Q: What does r2SCAN+rVV10 give for initially bare α-Al2O3(1-102), after replacing 1.6 O per nm² by 2 Cl each (1.22 nm² cell) (remark: a rebuilt layer, which a real surface needn't reach; from a provisional projection)?
A: The mean Cl-Al ICOHP (added Cl bonded to 1 Al) is -7.02 eV and the mean Cl-Al bond order ICOBI (added Cl bonded to 1 Al) is 0.80.